Calculated properties

| compound | system | theory | result |
|---|---|---|---|
| the reactant complex of the gas-phase protolysis RhF6 + PH3 → Rh(PH2)F5 + HF | quartet | ωB97X-D3(BJ) | hydrogen–fluorine distance for the bond that the reaction forms 2.28 Å; H-F Mayer bond order (bond formed by the reaction) 0.00 |
| transition state for conversion of AlF3 and HBr into AlBrF2 and HF by homogeneous vapor-phase protonolysis | singlet PES | ωB97X-D3(BJ) | interatomic distance R(H-F) of the incipient bond 1.29 Å; Mayer bond index for the forming H-F bond 0.30 |
| transition state for conversion of Rh(NH2)F5 and NH3 into Rh(NH2)2F4 and HF by homogeneous vapor-phase protonolysis | quartet spin surface | ωB97X-D3(BJ) | interatomic distance R(H-F) of the incipient bond 0.98 Å; Mayer bond index for the forming H-F bond 0.81 |
| the reactant complex of the gas-phase protolysis Ti(CH3O)F3 + CH3OH → Ti(CH3O)2F2 + HF | singlet | ωB97X-D3(BJ) | hydrogen–fluorine distance for the bond that the reaction forms 2.47 Å; H-F Mayer bond order (bond formed by the reaction) 0.00 |
| the gas-phase protolysis RhF6 + CH3OH → Rh(CH3O)F5 + HF | - | ωB97X-D3(BJ) | r_H–F (new bond in product 2) 0.93 Å; Mayer bond order between the newly bonded H and F atoms in the second product 0.97 |
| transition state for conversion of TiF4 and HBr into TiBrF3 and HF by homogeneous vapor-phase protonolysis | singlet PES | ωB97X-D3(BJ) | interatomic distance R(H-F) of the incipient bond 1.20 Å; Mayer bond index for the forming H-F bond 0.38 |
| the reactant complex of the gas-phase protolysis Pt(OH)F5 + H2O → Pt(OH)2F4 + HF | triplet | ωB97X-D3(BJ) | hydrogen–fluorine distance for the bond that the reaction forms 1.40 Å; H-F Mayer bond order (bond formed by the reaction) 0.23 |
| post-reaction complex for the gas-phase silyl transfer MoOF4 + SiHCl3 → MoO(SiCl3)F3 + HF | multiplicity = 1 | ωB97X-D3(BJ) | hydrogen–fluorine distance for the bond that the reaction forms 0.95 Å; H-F Mayer bond order (bond formed by the reaction) 0.88 |